r2SCAN meta-GGA predicts that the (110) surface of Cu3ScS4 (space group I-42m) has a γ_surf of 0.46 J/m^2.
r2SCAN meta-GGA gives RuS (space group P63/mmc) a D_calc of 7.69 g/cc, a formation energy with respect to competing phases of 324 meV atom⁻¹, an E_coh of 4.83 eV/atom and a Fermi-level density of states of 0.62 per eV per atom.
r2SCAN meta-GGA predicts that ordered LiSr0.5Ca0.5CuSiS4 (space group P1, No. 1) has a D_calc of 2.95 g/cc, a formation energy with respect to competing phases of 45 meV atom⁻¹ and an E_coh of 4.24 eV/atom.
r2SCAN meta-GGA gives Zr2Nb2Zn (space group I4/mmm, No. 139) an electrical resistivity at 300 K of 46.3 μΩ·cm.
r2SCAN meta-GGA predicts that Mn5Sc2S8 (space group I4/mmm, No. 139) has a shear modulus of 48 GPa and an E-modulus of 121 GPa.
HSE06 hybrid DFT gives PbZnO2 (space group Pbca, No. 61) a magnetic moment of 0.00 Bohr magnetons per atom.
r2SCAN+rVV10 gives the (100) surface of AlN (space group Fm-3m, No. 225) a γ_surf of 1.80 J/m^2.
r2SCAN+D4 gives the (101) surface of HfCu (space group P4/nmm, No. 129) a γ_surf of 2.30 J/m^2.
r2SCAN+rVV10 predicts that the (11-20) surface of RaZrSe3 (space group P6_3/mmc, No. 194) has a γ_surf of 0.49 J/m^2.
r2SCAN, for the best-conducting or the mean polarisation gives CaNd3Te4 (space group I4/mmm) an energy ħω_pl of the lowest plasma resonance (highest-conductivity or mean polarisation) of 1.86 eV.
rev-vdW-DF2 predicts that Hf3C (space group Immm, No. 71) has a magnetic moment of 0.00 Bohr magnetons per atom.
r2SCAN meta-GGA predicts that Pd4Pt16As5Se11 (space group P1, No. 1) has a V/N of 18.6 Å³ per atom.
r2SCAN meta-GGA gives AlTi3Si3O12N (space group R3, No. 146) a shear modulus of 86 GPa and an E-modulus of 216 GPa.
Eliashberg theory (on r2SCAN's linear response, with PBEsol's spin-orbit correction) predicts that TaWB2 (space group Pmc21) (spin-orbit: if heavy) has a clean-limit coherence length (r2SCAN, with any SOC correction) of 73 nm, a relative spread of the superconducting gap over the Fermi surface (r2SCAN, with any SOC correction) of 32 % and a product λ⟨ω²⟩ of EPC constant and mean square phonon frequency in r2SCAN, with any SOC correction of 865 meV².
r2SCAN meta-GGA predicts that K2AgAlSbAs (space group C2/m) has a shear modulus of 15 GPa and an E-modulus of 39 GPa.
r2SCAN meta-GGA gives Ba2TaW3N9 (space group P6_3/m, No. 176) a V/N of 16.6 Å³ per atom.
r2SCAN meta-GGA gives Li5MgZnAs3 (space group Cm, No. 8) a heat of formation of -0.77 eV/atom.
r2SCAN meta-GGA predicts that zircon-type ScPO4 (space group I41/amd) has a r2SCAN electronic dielectric constant of 3.55.
r2SCAN meta-GGA predicts that Hf2Ti5N9 (space group C2/m, No. 12) has a computed VBM–CBM gap of 0.00 eV.
HSE06 hybrid DFT predicts that Ba2La2Nd2Mg3HfTa2O18 (space group P21/c) (remark: 4f levels left out) has a computed minimum direct energy gap of 5.75 eV.
GGA-PBEsol gives DyCuAl3 (space group I4mm, No. 107) a shear modulus of 50 GPa and an E-modulus of 127 GPa.
HSE06 hybrid DFT predicts that Ca3Sb2 (space group Pnma) has a computed VBM–CBM gap of 1.24 eV.
r2SCAN meta-GGA gives ReRuB4 (space group P-6m2, No. 187) a V/N of 9.0 Å³ per atom.
HSE06 hybrid DFT predicts that Sn4WO11 (space group P21/c) has a computed VBM–CBM gap of 3.65 eV.